H adatom on Ru(0001) precovered with 3.9 CO per nm², cell cross-section 1.02 nm^2 by rev-vdW-DF2 → d(H_ads–Ru_surf), shortest 1.89 Å